PBE0 gives Pd substituting for Li in Li2CrF6 (P42/mnm) (1 in 8) (remark: doubtful) a computed maximum gap around the Fermi energy of 2.203 eV. r2SCAN+SOC predicts that Bi replacing Ti in intermetallic Ti3Pt (Pm-3n) (1/24 substitution) has a density of electronic states g(E) within roughly 0.4 eV on either side of the Fermi level of 1.076 states/eV per atom. GGA-PBEsol predicts that the cadmium mercury zinc sulfide CdHg2ZnS4 (P3m1) (remark: doubtful: the gap is so narrow that the bands may be crossed or inverted) has a computed direct gap Eg,dir of 0.137 eV. PET-OMat-S (machine-learned potential) gives a neutral Se vacancy (site 7 of 8) in Cu4Ga3AlSe8 (P1) (32-atom cell, from the pure elements) a defect formation energy of 2.72 eV. GGA-PBEsol gives the barium indium tantalum oxide BaInTaO5 (C2/c) a mean atomic volume of 15.5 Å³/atom. GGA-PBEsol gives intermetallic HfNb2Sn (P21/m) a mean atomic volume of 19.7 Å³/atom. r²SCAN gives Bi replacing P (4-fold site) in CaBe2Ge2-type ThCo2P2 (1/12 substitution) a substitutional energy of 4.05 eV. GGA-PBEsol predicts that the intermetallic Rh3Cu (11-20) surface (P-6m2) (8.0-Å-thick slab) has a work function φ of 4.61 eV.